First-principles data

| Crystal | Theory | Remark | Result |
|---|---|---|---|
| Ga adatom on free-standing monolayer 2H-WS2 | dielectric-dependent range-separated hybrid r²SCAN | - | thermodynamically stable charge state with the Fermi level at mid-gap 1 e; most positive thermodynamically stable charge 1 e; most negative stable charge state 0.00 e |
| V_N–Cd_B pair in isolated 1L h-BN | dielectric-dependent range-separated hybrid r²SCAN | - | thermodynamically stable charge state with the Fermi level at mid-gap 0.00 e; most positive thermodynamically stable charge 1 e; most negative stable charge state -1 e |
| atomic gold adsorbed on suspended monolayer 2H-WSe2 subjected to 2% equibiaxial tension | rev-vdW-DF2 | - | thermodynamically stable charge state with the Fermi level at mid-gap 0.00 e |
| interstitial B inside the layer in free-standing monolayer 1T-SnS2 | r²SCAN+rVV10 | a further charge may be stable | thermodynamically stable charge state with the Fermi level at mid-gap 1 e |